Formula; Symmetry; Case; Method; Remark; Specific surface energy [J/m2]
Ga₅Co₄Rh(110); P4/mmm; 8.2 Å film; HSE06; doubtful: it includes the strain energy of another functional's geometry; 1.11
Sc2TiO5; Cmcm; (010) surface, 10.2 Å film; r2SCAN+D3(BJ); -; 1.41
RhTa(001); P4/nmm; 17.9 Å film; HSE06; doubtful: it includes the strain energy of another functional's geometry; 3.03
CoAuS₂(112̄0); P6₃/mmc; 8.3 Å film; LDA; doubtful: it includes the strain energy of another functional's geometry; 1.24